DFT results

## Ni2F7 (I4/mmm)
DFT (r2SCAN) results
density: 3.88 g/cm³
energy above competing phases: 97 meV/atom
cohesive energy: 3.36 eV/atom
states at Fermi level: 0.30 per eV per atom

## Al3O4F (Cc)
DFT (r2SCAN) results
density: 3.81 g/cm³
cohesive energy: 6.21 eV/atom

## Cs2TlFeF6 (Fm-3m)
r2SCAN+U results
density: 5.41 g/cm³
energy above competing phases: -18 meV/atom

## La5Au2Sn (I4/mcm)
DFT-PBE results
density: 8.04 g/cm³
energy above competing phases: 14 meV/atom
cohesive energy: 4.45 eV/atom
states at Fermi level: 1.27 per eV per atom

## VAsO4 (I41md)
r2SCAN+U results
density: 5.37 g/cm³
energy above competing phases: 22 meV/atom

## Sr2(NO3)(OH)3 (P-62m)
DFT-PBE results
density: 3.43 g/cm³
energy above competing phases: -5 meV/atom
cohesive energy: 4.41 eV/atom

## Cs2TlSbF6 (Fm-3m)
DFT (r2SCAN) results
density: 5.17 g/cm³
energy above competing phases: 99 meV/atom
cohesive energy: 3.67 eV/atom

## Li2Pt2S5 (C2/m)
r2SCAN+rVV10 results
density: 5.87 g/cm³
energy above competing phases: 87 meV/atom
cohesive energy: 4.14 eV/atom

## LiCrCl2F (Pmmm)
r2SCAN+U results
density: 2.91 g/cm³
energy above competing phases: 390 meV/atom

## AgErSe2 (R-3m)
r2SCAN+rVV10 results
density: 7.70 g/cm³
energy above competing phases: 35 meV/atom
expt.: AgErSe2 (orthorhombic, AgErSe2 type, P212121): density = 7.32 g/cm³ (X-ray density)

## Gd3InN (Pm-3m)
DFT (r2SCAN) results
density: 8.60 g/cm³
energy above competing phases: -76 meV/atom
cohesive energy: 4.93 eV/atom
states at Fermi level: 0.31 per eV per atom

## KLaMn2O6 (P4/mmm)
DFT (r2SCAN) results
density: 5.80 g/cm³
cohesive energy: 5.31 eV/atom

## LiPrSn (P6_3mc)
DFT (r2SCAN) results
density: 5.69 g/cm³
energy above competing phases: -70 meV/atom
states at Fermi level: 0.16 per eV per atom

## LaWC (P4/nmm)
DFT-PBE results
density: 9.11 g/cm³
energy above competing phases: 345 meV/atom
cohesive energy: 6.64 eV/atom
states at Fermi level: 0.69 per eV per atom

## C3N (R-3m)
r2SCAN+rVV10 results
density: 2.52 g/cm³
cohesive energy: 6.77 eV/atom
states at Fermi level: 0.054 per eV per atom

## AlHfTaO6 (P4_2nm)
DFT-PBE results
density: 7.87 g/cm³
energy above competing phases: 53 meV/atom
cohesive energy: 7.13 eV/atom